First-principles data

Formula  Space group  System  Functional  Remark  Result
rhombohedral LaAlO3  R-3c, rhombohedral  -  Meep, on r²SCAN with the gap of HSE06  -  wire-grid extinction ratio at 193 nm 7.1 dB; wire-grid transmittance at 193 nm 50 %
PrIrIn2  Cmcm, orthorhombic  -  Meep, on r²SCAN  -  wire-grid extinction ratio at 193 nm 16.6 dB; wire-grid transmittance at 193 nm 29 %
UPt6Cu  P4/mmm  -  Meep, on r²SCAN  -  wire-grid extinction ratio at 193 nm 18.9 dB; wire-grid transmittance at 193 nm 29 %
HgPd2Te3  P-3m1, trigonal  -  Meep, on r²SCAN+rVV10  -  wire-grid extinction ratio at 193 nm 15.6 dB; wire-grid transmittance at 193 nm 26 %
chalcopyrite ZnGeP2  I-42d  -  Meep, on r²SCAN+rVV10 with the gap of HSE06  -  wire-grid extinction ratio at 193 nm 23.7 dB; wire-grid transmittance at 193 nm 37 %
rock-salt TiC  Fm-3m  gap: HSE06, wavelength: 193, period: 100, width: 30, height: 150  an index that was given by hand  with an index that was given by hand  wire-grid extinction ratio at 193 nm 26.8 dB; wire-grid transmittance at 193 nm 28 %; film's refractive index n at 193 nm 2.04; film's extinction coefficient k at 193 nm 1.78
Sc4CoZn3  Im-3m  gap: HSE06, wavelength: 193, period: 100, width: 30, height: 150  Meep, on r²SCAN  -  wire-grid extinction ratio at 193 nm 21.8 dB; wire-grid transmittance at 193 nm 31 %
Y6IrO12  R-3, rhombohedral  -  Meep, on r²SCAN with the gap of HSE06  -  wire-grid extinction ratio at 193 nm 13.6 dB; wire-grid transmittance at 193 nm 40 %
Sc2NiAs  P21/m  gap: HSE06, wavelength: 193, period: 100, width: 30, height: 150  Meep, on r²SCAN+rVV10  -  wire-grid extinction ratio at 193 nm 19.3 dB; wire-grid transmittance at 193 nm 28 %
ZnBeGe2N4  I-4, tetragonal  -  Meep, on r²SCAN with the gap of HSE06  -  wire-grid extinction ratio at 193 nm 16.4 dB; wire-grid transmittance at 193 nm 27 %
Al5Se8  F-43m, cubic  gap: HSE06, wavelength: 193, period: 100, width: 30, height: 150  an index that was given by hand  with an index that was given by hand  wire-grid extinction ratio at 193 nm 27.8 dB; wire-grid transmittance at 193 nm 28 %; film's refractive index n at 193 nm 2.22; film's extinction coefficient k at 193 nm 1.91
Cd6In  P4/mmm, tetragonal  -  Meep, on r²SCAN  -  wire-grid extinction ratio at 193 nm -4.4 dB; wire-grid transmittance at 193 nm 19 %
NiTaO4  P2/c, monoclinic  -  Meep, on r²SCAN with the gap of HSE06  -  wire-grid extinction ratio at 193 nm 39.7 dB; wire-grid transmittance at 193 nm 26 %
Zr3Cu2O  P4132  -  Meep, on r²SCAN+rVV10  -  wire-grid extinction ratio at 193 nm 18.9 dB; wire-grid transmittance at 193 nm 28 %
Sb4SiS7  P-3m1, trigonal  -  Meep, on r²SCAN with the gap of HSE06  -  wire-grid extinction ratio at 193 nm 14.3 dB; wire-grid transmittance at 193 nm 28 %
Sc2OI3  C2/m, monoclinic  gap: own, wavelength: 193, period: 100, width: 30, height: 150  Meep, on r²SCAN+rVV10  -  wire-grid extinction ratio at 193 nm 25.7 dB; wire-grid transmittance at 193 nm 29 %
ε-TiO  -  -  Meep, on r²SCAN  -  wire-grid extinction ratio at 193 nm 10.3 dB; wire-grid transmittance at 193 nm 55 %
calcite-type FeBO3  -  -  Meep, on r²SCAN with the gap of HSE06  -  wire-grid extinction ratio at 193 nm 9.9 dB; wire-grid transmittance at 193 nm 37 %
MnCoAl5  Cmcm, orthorhombic  gap: HSE06, wavelength: 193, period: 100, width: 30, height: 150  Meep, on r²SCAN  -  wire-grid extinction ratio at 193 nm 16.5 dB; wire-grid transmittance at 193 nm 34 %
rock-salt YAs  -  gap: HSE06, wavelength: 193, period: 100, width: 30, height: 150  Meep, on PBEsol  -  wire-grid extinction ratio at 193 nm 20.7 dB; wire-grid transmittance at 193 nm 30 %
orthorhombic CaZrO3  Pnma, orthorhombic  -  Meep, on r²SCAN with the gap of HSE06  -  wire-grid extinction ratio at 193 nm 14.8 dB; wire-grid transmittance at 193 nm 23 %
GeAs4S7  P-3m1, trigonal  -  Meep, on r²SCAN with the gap of HSE06  -  wire-grid extinction ratio at 193 nm 9.8 dB; wire-grid transmittance at 193 nm 26 %
Pb3GeS4  Pmn2_1, orthorhombic  -  Meep, on r²SCAN+rVV10 with the gap of HSE06  -  wire-grid extinction ratio at 193 nm 13.4 dB; wire-grid transmittance at 193 nm 27 %
wolframite-type MnMoO4  P2/c  -  Meep, on r²SCAN+U with the gap of HSE06  -  wire-grid extinction ratio at 193 nm 30.4 dB; wire-grid transmittance at 193 nm 29 %
In3AlSb4  P-43m  -  Meep, on r²SCAN+rVV10 with the gap of HSE06  -  wire-grid extinction ratio at 193 nm 11.1 dB; wire-grid transmittance at 193 nm 29 %
Bi8S3  R-3m, rhombohedral  -  Meep, on r²SCAN+D4  -  wire-grid extinction ratio at 193 nm 4.6 dB; wire-grid transmittance at 193 nm 19 %
AlGeTe  R-3m, rhombohedral  -  Meep, on r²SCAN with the gap of HSE06  -  wire-grid extinction ratio at 193 nm 18.3 dB; wire-grid transmittance at 193 nm 35 %
Ba2SrTeO6  C2/m  -  Meep, on r²SCAN with the gap of HSE06  -  wire-grid extinction ratio at 193 nm 5.2 dB; wire-grid transmittance at 193 nm 70 %
Sc4Cu3Zn  P4/mmm, tetragonal  -  Meep, on r²SCAN  -  wire-grid extinction ratio at 193 nm 19.9 dB; wire-grid transmittance at 193 nm 31 %
InGa4  Imma, orthorhombic  -  Meep, on r²SCAN  -  wire-grid extinction ratio at 193 nm 1.3 dB; wire-grid transmittance at 193 nm 31 %
ZnTe  F-43m, cubic  gap: G0W0, wavelength: 193, period: 100, width: 30, height: 150  Meep, on r²SCAN+rVV10 with the gap of G0W0 from r²SCAN  -  wire-grid extinction ratio at 193 nm 22.5 dB; wire-grid transmittance at 193 nm 33 %
gray As  R-3m, rhombohedral  -  Meep, on r²SCAN+D4  -  wire-grid extinction ratio at 193 nm 14.3 dB; wire-grid transmittance at 193 nm 34 %